DFT results

compound  symmetry  case  theory  result
cubic germanium (Ge)  Fd-3m, #227  substitutional B on the Ge site at the 30° Shockley partial dislocation, Burgers vector 1/6⟨112⟩, line along ⟨110⟩, glide plane (111), core structure: glide set, with its core atoms paired along the line, one defect per 16.1 Å of line  r2SCAN  nearest-neighbor distance of B in bulk, q = -1 2.15 Å; Löwdin partial charge of B in the bulk for the -1 charge state -0.58 e
cubic silicon carbide (SiC)  F-43m, #216  B substituting for Si at the (110) antiphase boundary, after sliding sideways from the ideal structure, charge -1  r2SCAN  distance between boron and its closest atom, for B on the site nearest the fault plane 1.74 Å; nearest-neighbor distance of B far from the fault 1.768 Å
cubic carbon (C)  Fd-3m, #227  substitutional B on the C site at the 90° Shockley partial dislocation, Burgers vector 1/6⟨112⟩, line along ⟨110⟩, glide plane (111), core structure: glide set, with the double-period reconstruction, one defect per 10.1 Å of line  r2SCAN  d_NN(B) at the dislocation core, q = -1 1.59 Å; Loewdin partial charge of the boron atom at the dislocation core, for overall defect charge -1 -0.02 e; distance of the lowest-energy site from the dislocation core centre, charge state -1 2.5 Å; percentage excess in Voronoi volume, in the pristine core, at its preferred site in charge state -1 11.8 %
cubic molybdenum (Mo)  Im-3m, #229  B_i at the ⟨100⟩ edge dislocation, Burgers vector ⟨100⟩, line along ⟨011⟩, glide plane (011), one defect per 8.9 Å of line  PBEsol  B nearest-neighbour distance at the dislocation core 2.3 Å; q_Löwdin(B) at the dislocation core -0.89 e; core-centre distance of the minimum-energy site 1.0 Å; excess Voronoi volume of its most stable site in the clean dislocation core 12.2 %